At the r²SCAN level, HfPd5Sb (P4/mmm) shows a density of states at the Fermi level with spin-orbit coupling of 0.30 per eV per atom.
At the r²SCAN level, Mg₂NiIr (P4/mmm, #123) shows a density of states at the Fermi level with spin-orbit coupling of 0.38 per eV per atom and an atomization energy per atom with SOC of 3.83 eV per atom.